First-principles data

According to SevenNet-0 (machine-learned potential), Ba$_{3}$Mg$_{2}$CdB$_{3}$O$_{9}$F$_{3}$ (R3) has an average volume per atom of 14.5 Å^3/atom.

According to PET-MAD-S 1.6 (machine-learned potential), TaW (Cmmm) has a G$_{Hill}$ of 70.39 GPa, a Young's modulus (Voigt–Reuss–Hill average) of 188.0 GPa, an energy relative to the Imma phase of 24.19 meV atom⁻¹, a Poisson's ratio ν$_{H}$ in the Hill approximation of 0.336, a longitudinal sound speed in the polycrystalline material of 3.980 km s⁻¹ and a polycrystalline shear wave velocity of 1.980 km s⁻¹.